| crystal | symmetry | system | theory | remark | magnetic moment [μB per atom] |
|---|---|---|---|---|---|
| NaCoVO4 | Cmcm | - | PBE+U | - | 0.0 |
| V3Mn3Sn2 intermetallic | Pm | at 5 gigapascals | LDA | doubtful | 0.5 |
| calcium vanadium ruthenium oxide Ca3VRuO7 | I4mm | - | r2SCAN | - | 0.0 |
| SnCr3O7 | P21/m | - | PBE+U | - | 0.7 |
| magnesium manganese germanide MgMnGe | P4/nmm | uniaxial strain ∥ [001]: -1.5% | LAK | - | 1.1 |
| NiCu intermetallic | C2/m | under +3.6% shear between [001] and [010] | PW91 | - | 0.1 |
| α-manganese monotelluride | - | biaxially strained by -2% in the (0001) plane | PBE+rVV10L | - | 0.0 |
| strontium scandium manganese oxide Sr3ScMnO6 | C2/c | - | PBE+U | - | 0.4 |
| ferrous selenide | Fm-3m | at 3 gigapascals | PBE | - | 1.4 |
| MnCoNi2 intermetallic | Pmmm | - | rev-vdW-DF2 | - | 0.0 |
| strontium titanium ruthenium oxide Sr2TiRuO6 | P4/mmm | biaxially strained by -1.2% in the (100) plane | r2SCAN | - | 0.2 |
| thallium nickelate | R3c | - | r2SCAN | - | 0.2 |